{"compound": "KCo(SO4)2", "space_group": "C2/m", "method": "r2SCAN+U", "theoretical smallest direct gap [eV]": 1.24}
{"compound": "trigonal NbVInC", "space_group": "P-3m1", "method": "r²SCAN", "minimum vanadium–carbon bond distance d_min [Å]": 2.05, "minimum niobium–carbon bond distance d_min [Å]": 2.18, "minimum vanadium–indium bond distance d_min [Å]": 2.92}
{"compound": "NdNiGa", "space_group": "Pnma", "method": "r²SCAN", "formation energy per atom [eV/atom]": -0.6}
{"compound": "hexagonal Sr2Cu6P3", "space_group": "P-62m", "method": "r²SCAN", "real part of the relative permittivity at 633 nm": 7.1, "ε″(633 nm)": 13}
{"compound": "orthorhombic LuSCl", "space_group": "Pmmn", "method": "r2SCAN+rVV10", "Lu-site V_zz [×10²¹ V/m²]": -4.03, "asymmetry parameter η of the Lu EFG tensor": 0.23, "unsigned quadrupole coupling constant (QCC) of Lu [MHz]": 340, "highest Lu NQR frequency [MHz]": 72.4, "S-site V_zz [×10²¹ V/m²]": 1.14, "asymmetry parameter η of the S EFG tensor": 0.59}
{"compound": "monoclinic C12H6N4", "space_group": "P21/c", "method": "r2SCAN+rVV10", "mean net atomic charge of C from Bader analysis [e]": 0.36, "mean net atomic charge of H from Bader analysis [e]": 0.12, "mean net atomic charge of N from Bader analysis [e]": -1.26}
{"compound": "monoclinic La4BBrCl4", "space_group": "C2/m", "method": "r2SCAN+rVV10", "λ_dip (reflectance) [nm]": 450, "reflectance R(λ_dip) [%]": 15}
{"compound": "monoclinic Sc8PtGa2", "space_group": "C2/m", "method": "r²SCAN", "formation energy per atom [eV/atom]": -0.5}
{"compound": "Pu2Br3Cl", "space_group": "C2/m", "method": "HSE06", "theoretical energy gap [eV]": 1.1}
{"compound": "orthorhombic K3AuSn4", "space_group": "Pmmn", "method": "r²SCAN", "average Bader volume of K [Å^3]": 25.2, "average Bader volume of Au [Å^3]": 34.3, "average Bader volume of Sn [Å^3]": 45.2}
{"compound": "trigonal PdAu2Te6", "space_group": "P-31m", "method": "r2SCAN+rVV10", "interband part of Im ε(ω) at a photon energy of 3 eV": 5.6, "interband part of Im ε(ω) at a photon energy of 5 eV": 3.6}
{"compound": "trigonal K3NaCr2Br9", "space_group": "P-3m1", "method": "r2SCAN+U+rVV10", "magnetic moment per atom [μB/atom]": 0.5}